Calculated properties

| compound | space group | theory | ρ_calc [g/cm³] | mean distance to the closest neighbouring atom [Å] | cell length a [Å] | cell length b [Å] | lattice constant c [Å] | interaxial angle β in the conventional cell [deg] |
|---|---|---|---|---|---|---|---|---|
| TaNb2CN2 | Pm | DFT-PBE | 9.559 | 2.101 | 5.229 | 2.929 | 5.301 | 119.5 |